DFT results

With HSE06 ΔSCF, we obtain for a Si atom (bonded to 1 H at 1.47 Å and 3 C at 1.88 to 1.89 Å; 0.8 Å into the 4H-SiC from the interface at the Si face (0001) of 4H-SiC) in a stack of SiO2 on the polar faces of 4H-SiC (model 2) (remark: atoms' shifts narrowly missed their lab check; one small model of the interface; the frozen core made Si's shifts 12% too large in test molecules) a Si 2p binding energy shift relative to the average inside the 4H-SiC of -0.24 eV.